First-principles data

crystal; space group; case; theory; remark; result; experimental value
In2O3; Cmc21; -3% biaxial strain in the (001) plane; HSE06; -; "calculated minimum direct band gap 2.803 eV; harmonic average of the effective mass of holes over crystal directions 2.419 m_0; energy relative to the unstrained structure 11.56 meV/atom; mean in-plane stress (negative in compression) -3.025 GPa"; unstrained In2O3 (cubic, Ia-3): band gap = 2.8 eV
AsInSTe2; Imm2, no. 44; -; HSE06; -; calculated energy band gap 0.00 eV; -
IO6PtRb; P312, no. 149; with the lattice vectors of KPtO6I; PBEsol; -; bulk modulus 75 GPa; -
Ba2SrTe4Y; P2/m, no. 10; with the lattice vectors of SrCa2YTe4; HSE06; -; Debye temperature derived from elastic moduli 227.7 K; -
K2Li2SrP2; R-3m; -; LDA; -; calculated energy band gap 0.00 eV; -
ScICl; P1; Cm order; MACE-MPA-0 (machine-learned potential); doubtful: it includes the strain energy of another functional's geometry; total-energy difference E − E(ordered C2/m) -6.401 meV/atom; -
GaAl3P2Sb2; Amm2; -; HSE06; -; "calculated minimum direct band gap 1.129 eV; harmonic average of the effective mass of holes over crystal directions 0.220 m_0"; -
VTi3Te8; R-3m; -; rev-vdW-DF2; -; "DOS near EF (about ±0.4 eV) 0.646 states/eV per atom; degree of spin polarisation around EF 16.35 %; max. atomic spin moment ms 1.089 μB"; -
ZrVCu2Ga4; P4mm; -; LDA; -; DOS near EF (about ±0.2 eV) 0.557 states/eV per atom; -
Co5Si3U; P4/mmm, no. 123; (001)-plane biaxial strain: +0.75%; r2SCAN; doubtful: the cell isn't fully relaxed; volume per atom 12.9 Å³/atom; -
YZn2Ga; Cmcm; -; r2SCAN; -; E_form -0.52 eV per atom; -
CoGeSr2; R3m, no. 160; -; MACE-MPA-0 (machine-learned potential); -; volume per atom 30.5 Å³/atom; -